Calculated properties

Task: estimate the r2SCAN result for Ce3EuErN5 (C2/m).
Answer: formation energy -1.7 eV per atom

Q: What does r2SCAN give for SnTa2O6 (C2/c)?
A: The formation energy is -2.7 eV per atom.

Task: estimate the r2SCAN+U result for NiFeHfO5 (Pbca).
Answer: formation energy -2.2 eV per atom

Task: estimate the r2SCAN+U result for Sr2Ca2Cu2Fe2O9 (P4/mmm).
Answer: formation energy -2.2 eV per atom

Q: What does r2SCAN+rVV10 give for Y2Sc2ZrP3 (P-3m1)?
A: The formation energy is -1.3 eV per atom.

Q: What does r2SCAN give for TiS2 (Pnma)?
A: The formation energy is -1.4 eV per atom.
As measured, TiS2 (A (low-temperature solid), P-3m1) has a formation enthalpy of -407.1 kJ/mol (298 K).

Task: estimate the r2SCAN result for Th2HfNbSb2 (Immm).
Answer: formation energy -0.7 eV per atom

Task: estimate the r2SCAN result for Ba3BiSnO4 (P-1).
Answer: formation energy -2.2 eV per atom